First-principles data

At the AM05 level, the (101) surface of LaZnPO [P4/nmm] (7.3 Å film) (remark: doubtful: it includes the strain energy of another functional's geometry) shows a surface formation energy of 0.97 J/m^2.

At the rev-vdW-DF2 level, Li3NbO4(110) [Pmn21] (8.5 Å film) (remark: doubtful: it includes the strain energy of another functional's geometry) shows a surface formation energy of 0.60 J/m^2.

At the LDA level, MgZrIrIn(110) [F-43m] (6.9 Å film) (remark: doubtful: it includes the strain energy of another functional's geometry) shows a surface formation energy of 1.82 J/m^2.

According to PBEsol, Sr2AgAl(010) [P21/m] (7.0 Å film) has a surface formation energy of 0.67 J/m^2.